formula & space group & case & method & remark & substitution energy [eV] \\
\hline
tetragonal Sn3In & I4/mmm, #139 & Pb substitutional on In (Pb_In), 1 in 8 & PBEsol & doubtful & -0.04 \\